We ran DFT-r2SCAN on a Ga atom (bonded to 4 O at 1.79 to 1.89 Å) in InGaZnO4 (amorphous, low density, 5.53 g/cm³) (quenched structure 5, no defects) (remark: such values missed their lab check; a learned potential made the glass) and found that its gallium-71 quadrupolar coupling C_Q is -18.0 MHz and its electric-field-gradient (EFG) asymmetry η is 0.25.

We ran LAK on r2SCAN geometries on a Ga atom (bonded to 4 O; 3.90 Å from the defect) at an O vacancy (charge 0; the missing O was bonded to 4 Ga; nearest metals Ga at 1.5 Å, Ga at 1.8 Å, Ga at 2.3 Å, Ga at 2.3 Å and Ga at 3.4 Å) in amorphous Ga2O3 (remark: such values missed their lab check; a learned potential made the glass) and found that its gallium-71 quadrupolar coupling C_Q is -19.2 MHz.